With HSEsol, we obtain for germanium (Ge) (Cmcm) (remark: doubtful: the step to a band edge, which was taken from another method's bands, may not hold here) a computed smallest direct gap of 0.739 eV.